{"compound": "La2Pt3GeSi4", "space_group": "P-4m2", "method": "r2SCAN", "ε2^inter(0.5 eV)": 67, "ε2^inter(0.75 eV)": 45, "ε2^inter(1 eV)": 30, "ε2^inter(1.25 eV)": 24, "ε2^inter(1.5 eV)": 19, "ε2^inter(2 eV)": 19}
{"compound": "WRuZn", "space_group": "P4/nmm", "method": "r2SCAN", "ε2^inter(3 eV)": 31, "ε2^inter(5 eV)": 14}
{"compound": "Heusler Co2TaAl", "method": "r2SCAN", "ε2^inter(3 eV)": 31, "ε2^inter(5 eV)": 12}
{"compound": "Ca2Rh4GeSb3", "space_group": "P-4m2", "method": "r2SCAN", "ε2^inter(0.5 eV)": 64, "ε2^inter(0.75 eV)": 51, "ε2^inter(1 eV)": 40, "ε2^inter(1.25 eV)": 27, "ε2^inter(1.5 eV)": 18, "ε2^inter(2 eV)": 10}